| formula | symmetry | system | theory | charge-state +3 formation energy (EF at the VB maximum) [eV] | charge-state +2 formation energy (EF at the VB maximum) [eV] | charge-state +1 formation energy (EF at the VB maximum) [eV] | charge-state 0 formation energy (EF at the VB maximum) [eV] | charge-state -1 formation energy (EF at the VB maximum) [eV] | charge-state -2 formation energy (EF at the VB maximum) [eV] |
|---|---|---|---|---|---|---|---|---|---|
| tetragonal Ga2SbAs | I-42d | Sb-site vacancy, in the growth that favours it most | r2SCAN+rVV10 with HSE06 band edges | 2.88 | 2.92 | 2.38 | 3.01 | 3.22 | 3.68 |